Calculated properties

We ran DFT-r2SCAN on Cs₂MgH₄ [I4/mmm] and found that its compression modulus is 17 GPa.
When Cu₂NiSiO₅ [C2/m] is calculated with r2SCAN+U, the compression modulus is 132 GPa.
When Zr₂Se₃S₃ [Pm] is calculated with r2SCAN+rVV10, the compression modulus is 38 GPa.
When Y₃CoO₆ [Cmc2₁] is calculated with DFT-r2SCAN, the compression modulus is 142 GPa.
We ran r2SCAN+rVV10 on BaCaZr₈(PO₄)₁₂ [P-1] and found that its compression modulus is 53 GPa.
We ran DFT-r2SCAN on LaRh3B2 [P6/mmm] and found that its compression modulus is 210 GPa.
When Ca₂NiC₂ [C2/c] is calculated with DFT-r2SCAN, the compression modulus is 65 GPa.
When ScMn₂B [Cmcm] is calculated with DFT-r2SCAN, the compression modulus is 88 GPa.